First-principles data

Within r2SCAN+rVV10 and r2SCAN, K3GeSe3 (C2/m, no. 12) is found to have a vibrational frequency with the highest IR intensity of 271 1/cm, an integrated intensity of the strongest infrared absorption band of 157 km/mol, an infrared intensity sum of 884 km/mol and a wavenumber of the highest-lying longitudinal polar phonon of 298 1/cm.
RbBaTaS4 (Pnma) was studied in r2SCAN+rVV10, where its Δa/a0 in percent at a ΔV/V0 of 1% equals 0.25, its Δb/b (%) per 1% ΔV/V equals 0.40 and its percent change in lattice parameter c per 1% change in volume equals 0.35.